How well do first-principles methods describe CeCoSi3 (I4mm)?

Band gap. Calculations give 0.00 eV with DFT (PBEsol) and 0.00 eV with DFT (r2SCAN). Experiment gives 0 eV (BaNiSn3 type, a metal, no gap).